First-principles data

| compound | symmetry | case | functional | remark | result |
|---|---|---|---|---|---|
| Ca$_4$Al$_3$Si | #25 | neutral Al-on-Si antisite defect (Al$_{Si}$), 32-atom cell | HISS | - | DOS near E$_F$ (about ±0.4 eV) 0.443 states/eV per atom |
| rhodium(III) fluoride | #227 | O substituting for F (O$_{F}$), 8.33% O | DFT-HSE06 | - | computed maximum gap around the Fermi energy 2.454 eV; computed electronic gap between occupied and empty levels 2.454 eV; total magnetization of the cell 1 Bohr magnetons; maximum spin magnetic moment on a single atom 0.557 Bohr magnetons |
| Mn6ZnGeN2 | P4/mmm | Co substituting for Zn, 1 in 4 | MACE-MPA-0 (machine-learned potential) | - | substitutional energy 0.60 eV |
| Mn$_3$FeAu$_8$Zn$_4$ | #221 | - | PBEsol+DMFT | - | largest persistent d-electron local moment in the paramagnet 3.656 Bohr magnetons; largest instantaneous d-electron local moment 3.759 Bohr magnetons |
| MgAg$_3$ | #194 | (0001)-oriented surface, 9.5 Å film | EAM (force field) | - | surface energy γ 0.77 J m-2 |
| CaZnSn | #62 | (001)-oriented surface, 4.0 Å film | DFT-r2SCAN | - | E$_{vac}$ − E$_{CBM}$ 2.30 eV |
| FeAlO$_4$ | #109 | (110)-oriented surface, 8.7 Å film | DFT-HSE06 | not the ground state | computed band gap 1.23 eV |
| L12 MnPt$_3$ | #221 | (311)-oriented surface, 3.5 Å film | DFT-r2SCAN | - | work function 4.90 eV |
| Bi3InSb2Te9 | - | neutral Te vacancy (site 2 of 9) in a sheet, 30-atom cell, from the pure elements | MS1 | doubtful: it includes the strain energy of another functional's geometry | formation energy E$_f$ 1.51 eV |
| Y$_2$Ni$_3$ZnGe$_4$ | #115 | Al substituting for Zn (Al$_{Zn}$), 1 in 4 | DFT (LDA) | - | DOS near E$_F$ (about ±0.4 eV) 0.408 states/eV per atom |
| MnPt$_3$O$_8$ | - | neutral O vacancy (V$_{O}$) (next to 3 Pt) in a sheet, 36-atom cell | DFT-r2SCAN | not the ground state | total magnetization of the cell 9 Bohr magnetons; maximum spin magnetic moment on a single atom 2.762 Bohr magnetons |
| FrNaH$_2$ | #129 | - | HISS | - | computed band gap 3.81 eV |
| Sc4Bi4TeSe3 | I4mm | - | DFT-PBEsol | doubtful: the cell and its end members may not have kept one structure | excess enthalpy over a mechanical mixture of P4/nmm ScBiTe and P4/nmm ScBiSe 14.56 meV/atom |
| c-boron nitride | - | Fe substituting for B (Fe$_{B}$), 1 in 27 | revTPSS | doubtful: it includes the strain energy of another functional's geometry | substitutional energy 7.26 eV |
| KAgF6 | R-3m | - | GW (G0W0@r2SCAN) | - | computed band gap 5.31 eV |
| AgCuIn$_2$Te$_3$S | #8 | - | DFT-PBEsol | - | enthalpy of formation -0.27 eV atom⁻¹ |